Simulation summary

- interstitial H in amorphous InGaZnO4 of low density (4.75 g/cm³), 168-atom sample no. 8: HISS (remark: a learned potential made the glass; the activation energy is too high, to judge by measurements) macroscopic migration barrier, highest saddle on the easiest long-range path minus deepest-site energy, q = +1 1.98 eV
- the reaction SiClF* → SiCl* + F* on Ni-terminated δ-Ni2Si(100) (axes b < a < c): harmonic transition-state theory on optB88-vdW//rev-vdW-DF2 (remark: the same calculation in rev-vdW-DF2 missed its lab check on barriers) 200 °C forward rate constant, log10(k/s⁻¹) 2.5, 300 °C forward rate constant, log10(k/s⁻¹) 4.3, 400 °C forward rate constant, log10(k/s⁻¹) 5.6, log10 of the reverse rate constant in s⁻¹ at 300 °C, per site at unit coverages 8.3
- GaN (wurtzite), In content 16.7% of cation sites, (0001) film, biaxial strain ε = -2%, one Ga₄₀In₈N₄₈ quasirandom cell, no domain walls: r2SCAN (remark: not checked against measurements) elastic constant C11 359 GPa, elastic constant C12 156 GPa, elastic constant C13 105 GPa, elastic constant C33 399 GPa, elastic constant C44 83 GPa
- monoclinic HfO₂ [P2₁/c], As_Hf, spin magnetic moments of 1 and 0 μB in charge states 0 and -1, respectively: r2SCAN (remark: one charge is never the lowest (negative U); the host also self-traps holes; from an extrapolated curve; such barriers missed their lab check, and real ones can be far lower) classical hole trapping barrier from configuration-coordinate potential energy curves, defect charge -1 before capture 0.05 eV
- Si-Si bond-breaking attack of HF₂⁻(aq) on the Si(OH)₃-SiH₃ cluster model of silicon, no further explicit waters, etchant at 1 mol/L, associative path: ωB97M-V/C-PCM//B3LYP-D4 (remark: this method missed its lab check; B3LYP-D4 and ωB97M-V disagree, so the saddle may be misplaced; with so few waters the separated reactants lie too high, so the etchant seems too reactive) Gibbs free energy barrier at 25 °C (largest rise from the reactants or any preceding minimum) 37.6 kJ/mol, decadic logarithm of the Eyring–Polanyi rate per bond in s⁻¹ at 25 °C with etchant at 1 mol dm⁻³ 6.2
- a-InZnO (In:Zn = 1:3), Zn atom (bonded to 4 O; 3.45 Å from the defect) at an O vacancy (charge 0; the missing O was bonded to 1 In and 3 Zn; nearest metals Zn at 1.8 Å, Zn at 1.8 Å, Zn at 1.8 Å, In at 2.2 Å and Zn at 3.1 Å): r2SCAN (remark: not checked against measurements; a learned potential made the glass; includes a lasting rearrangement of the glass; with the core hole its sign may differ) Zn 1s binding energy shift without final-state effects, relative to the Zn average in the defect-free film -0.42 eV, ΔE_B(Zn 1s, initial state) with respect to the same site in the defect-free cell -0.19 eV
- β-Ga₂O₃ [C2/m], Ti_Ga, Ga_oct site, charge state +1, scattering by free carriers not included, isotropic average: PBEsol (partly with r2SCAN force constants) + T-matrix and Boltzmann transport (remark: the same calculation in r2SCAN missed its lab check on dopants that give free carriers; the defect's scattering is probably a little low; the change in the bonds probably reaches beyond the atoms calculated) critical defect concentration for a 10% drop in κ_L at 300 K 2.6e+20 cm⁻³
- gaseous ZnMe(SiMe3), name: methyl(trimethylsilyl)zinc: binary-encounter-Bethe (BEB) theory on Hartree-Fock orbitals with an ωB97M-V threshold (remark: not checked against measurements) maximum of the total ionization cross section σ_ion(E) for electron collisions 18.4 Å², position of the maximum in the electron ionisation cross-section 70 eV
- bare Cu(100) substrate, ordered monolayer of the thiol C8H18S (R-SH → RS* + ½ H2, R = octyl), 4.51 molecules per square nanometre, with 2 in the computational cell: r2SCAN+rVV10 on rev-vdW-DF2 geometries (remark: this kind of calculation missed its lab check; without the metal adatoms that real thiolates bind; such changes were mostly too negative) change in work function after coating (Δφ) -1.98 eV
- (OH + H)/Si(100)-(2×1) (one pair per dimer, all OH on one side of the row), N atom (in C6H19N3Sn; bonded to 2 C and Sn; one of 2 alike) of reacted Sn(NMe2)4 (split into C6H19N3Sn (with H from the slab, on Si) and C2H6N (on Si)), adsorbed at an areal density of 0.85/nm²: HSE06 ΔSCF on r2SCAN+rVV10 geometries (remark: its lab check passed, but had no case like this; other products may be lower) nitrogen 1s ionisation energy referred to the adsorbate-free surface's vacuum level after calibration against a single measured line 402.79 eV
- α-quartz GeO₂ [P3₁21], Alᵢ: HSE06 (remark: this charge state isn't settled) nearest-neighbor Al-O distance (charge state +3) 1.83 angstrom, nearest-neighbor Al-O distance (charge state +1) 1.68 angstrom
- isolated F adatom on Ir(111): r2SCAN+rVV10 minimum adatom–Ir distance at the TS of the lowest-barrier hop 2.09 angstrom, perpendicular height at the transition state for the most favourable hop, referenced to the clean surface's highest atom 1.77 angstrom, Bader charge at the saddle point of the lowest-barrier hop -0.61 e, magnitude of the adatom's Hirshfeld magnetic moment (spin only) at the easiest hop's transition state 0.00 Bohr magnetons
- 0.25 ML O(hcp)-(2×2)/Ru(0001) + 7.9 Cl(ads) per nm², removal of one surface atom as RuO2Cl2(g), A = 1.01 nm² per surface cell: r2SCAN+rVV10 (remark: not checked against measurements; an upper bound) E_removal (easiest site found, any ligands from the surface) 6.73 eV
- SiH₄ on Si-terminated tetragonal WSi₂(112): rev-vdW-DF2 (remark: this method missed its lab check on binding energies) harmonic free energy of adsorption at 10 Pa and 200 °C 0.69 eV, harmonic free energy of adsorption at 10 Pa and 300 °C 0.86 eV, harmonic free energy of adsorption at 10 Pa and 400 °C 1.03 eV
- H₂PO₄⁻-induced splitting of TaO(OH)₂-OTaO(OH)₂ (Ta₂O₅ model cluster) at its Ta–O bond under aqueous conditions, explicit solvation by 3 further H2O, 1 mol dm⁻³ etchant, mechanism in which the metal first coordinates the new ligand: ωB97M-V/SMD//B3LYP-D4 (remark: this method missed its lab check; includes the metal's uptake of water; the metal may hold too few waters; forms with a further bridge, which can be much lower, were left out) ΔE_el(separated reactants → product complex) -122.3 kJ/mol
- cubic BAs, Al_B, uncharged defects, concentration 1×10^20 cm^-3: HSE06 (partly with r2SCAN force constants) + T-matrix and Boltzmann transport (remark: the same calculation in r2SCAN missed its lab check) mode-averaged phonon scattering rate at 1.5 THz due solely to defect-induced mass disorder 0.010 ns⁻¹, mode-averaged phonon scattering rate at 2 THz due solely to defect-induced mass disorder 0.034 ns⁻¹, mode-averaged phonon scattering rate at 3 THz due solely to defect-induced mass disorder 0.21 ns⁻¹, mode-averaged phonon scattering rate at 4 THz due solely to defect-induced mass disorder 1.1 ns⁻¹, mode-averaged phonon scattering rate at 6 THz due solely to defect-induced mass disorder 2.9 ns⁻¹, mode-averaged phonon scattering rate at 8 THz due solely to defect-induced mass disorder 0.76 ns⁻¹
- Mo₃Al [Pm3̄n], Oᵢ: PBEsol (remark: not checked against measurements) formation energy relative to the most stable O site in the extreme Mo-rich limit, where a native defect has zero formation energy 0.00 eV, formation energy relative to the most stable O site in the extreme Al-rich limit, where a native defect has zero formation energy 0.00 eV, defect formation energy relative to the lowest-energy O site, with chemical potentials halfway between their extremes 0.00 eV
- clean molybdenum (110) surface, reaction MoO2Cl2 → MoO2Cl* + Cl* at a full inhibitor layer of methanethiol (bound by MeSH → CH3S* + ½ H2; 7.8 per nm²), slab cell with a surface area of 1.54 nm²: r2SCAN+rVV10 (remark: an inhibitor lifts off the surface, over an unknown barrier; an unconfirmed saddle; includes a rearrangement of the surface; the inhibitors move aside, over an unknown barrier) shorter of the two Mo-Cl distances involved in the reaction at the transition state 3.09 angstrom, longer reacting Mo-Cl distance at the transition state 3.60 angstrom
- Al(CH₃)(ads) → Al(ads) + CH₃(ads) on Co(0001): RPBE//rev-vdW-DF2 activation energy from the adsorbed reactant 1.63 eV
- wurtzite AlN with Zn on 16.7% of the cation sites and Si on 16.7% of the cation sites, (0001) film at +1% biaxial strain, one quasi-random Al32Zn8Si8N48 cell: LDA (remark: the same calculation in r2SCAN+rVV10 missed its lab check) k_t^2 6.6 %
- gaseous Zr(OMe)3, name: trimethoxozirconium: binary-encounter-Bethe (BEB) theory on Hartree-Fock orbitals with an ωB97M-V threshold (remark: not checked against measurements; Hartree-Fock's electronic state may differ from DFT's) electron-impact TICS at 8 eV 0.466 Å², electron-impact TICS at 10 eV 0.894 Å², electron-impact TICS at 12 eV 1.30 Å², electron-impact TICS at 15 eV 2.89 Å², electron-impact TICS at 20 eV 6.14 Å², electron-impact TICS at 30 eV 11.4 Å²
- rock-salt AlN doped with 66.7 at.% Sc (cation basis), 0 GPa, Sc₃₂Al₁₆N₄₈ quasirandom supercell, single configuration: r2SCAN lattice parameter a 4.369 angstrom
- c-BN, Ti_B, q = +1, without phonon-carrier scattering: HSE06 (partly with r2SCAN force constants) + T-matrix and Boltzmann transport (remark: the same calculation in r2SCAN missed its lab check on dopants that give free carriers; the defect's scattering is probably a little low; from a small supercell, whose images affect the defect strongly) critical defect concentration for a 10% drop in κ_L at 300 K 2.7e+18 cm⁻³, critical defect concentration for a 50% drop in κ_L at 300 K 5.1e+19 cm⁻³
- wz-AlN:Zn,Ge with 25% Zn and 25% Ge as percentages of all cation sites, 0 GPa, Al₂₄Zn₁₂Ge₁₂N₄₈ quasirandom supercell, single configuration: r2SCAN+rVV10 (Z*_11 + Z*_22)/2 of N, mean, with axis 3 along c -2.55 e, mean Z*_33 of N (3 ∥ c) -2.67 e